DFT results

| Formula | Symmetry | Case | Functional | Remark | Result |
|---|---|---|---|---|---|
| H-free amorphous silicon oxycarbide with 9 at.% C (Si42C10O64 model) | - | reaction Si-C + HBr → Si-Br + H-C of one molecule with one Si-C bond, at one 1.97 Å bond picked for a low transition state, with the attacked Si bonded to 2 O and 2 C, and the leaving C to 4 Si at angles of 84°, 104° and 129° to the bond, at the transition state | r²SCAN+rVV10 | the glass is a bond-switching model | net atomic charge on the attacked Si (Bader) 2.98 e; Bader charge on the leaving C atom -2.32 e; net atomic charge of the molecule's Br from Bader analysis -0.57 e; Bader charge on the transferred H atom 0.17 e |
| Al3Ru2 | I4/mmm | P interstitial defect (P(i)), most stable site, P next to 2 Al and 4 Ru, P taken from P2 gas | PBEsol on rescaled r²SCAN geometries | not checked against measurements | solution energy without ZPE correction 1.15 eV; ZPE-corrected solution energy (ZPE from r2SCAN) 1.20 eV |
| α-In2Se3-type Ga2SeTe2 monolayer ordered Se-Ga-Te-Ga-Te upward | - | the polar form is the one with its fourfold metal below, in the reversed form with its fourfold metal above, on the polar form's lattice | r²SCAN | not checked against measurements; the polar form is unstable | electrostatic potential difference (top vacuum minus bottom vacuum) 1.352 V |
| elemental rhodium | Fm-3m | isolated 1.21 nm thick (110) slab, 9 atomic layers, with 9.8 N atoms/nm² adsorbed in an ordered layer on the top face | r²SCAN | magnetic here, unlike the bulk, perhaps spuriously | relaxed d_1,2 (top layer = 1) 1.597 Å; relaxed d_2,3 (top layer = 1) 1.421 Å; relaxed d_3,4 (top layer = 1) 1.317 Å |
| Zn_Al near the a-Al2O3/a-InGaZnO4 interface | - | 5.0 Å into the amorphous Al2O3 from interface 1, at a site bonded to 5 O, Fermi level at the VBM of amorphous InGaZnO4, against hcp Zn and fcc Al | HISS | one site in one model; a hybrid's energy for a metal is a doubtful reference; not checked against measurements | formation energy (q = +1) 5.55 eV; formation energy (q = 0) 6.27 eV |
| pristine monoclinic HfO2(-111) | - | Cl atom (bonded to 2 Hf of the surface) of reacted GeCl4 (split into Cl3Ge (on Hf and O) and Cl (on Hf)), coverage 0.76 per nm² | r²SCAN ΔSCF on r²SCAN+rVV10 geometries | not checked against measurements; other products may be lower | ΔBE(Cl 2p3/2) vs. Cl bonded to Ge in GeCl4(g) -3.01 eV; ΔBE_initial(Cl 2p3/2) vs. Cl bonded to Ge in GeCl4(g) -1.56 eV; final-state relaxation contribution to the Cl 2p3/2 chemical shift from chlorine bonded to germanium in the free GeCl4 molecule -1.45 eV |
| aluminium nitride | - | Mg–H complex (Mg(Al)–H(i)), net spin 1 μB at charge +1 and 0 μB at charge 0 | HSE06 | from an extrapolated curve; such barriers missed their lab check, and real ones can be far lower | activation barrier for capture of a hole at charge 0, Marcus model 0.11 eV |
| alpha-quartz silicon(IV) oxide | P3221 | F–Mg complex (F(O)–Mg(Si)), in its lowest form at each charge | HSE06 | the supercell may bias an open shell's anisotropy; not checked against measurements | hydrostatic strain-induced shift in formation energy for charge state q = 0 at ΔV/V = -1.5% 52 meV; hydrostatic strain-induced shift in formation energy for charge state q = 0 at ΔV/V = +1.5% -53 meV; formation enthalpy change of the defect in charge state 0 with -2% equibiaxial strain in the (001) plane 81 meV; ΔE_form (-1% strain, uniaxial stress ∥ [100], q = 0, most stable orientation) 4 meV; ΔE_form (+1% strain, uniaxial stress ∥ [100], q = 0, most stable orientation) -47 meV |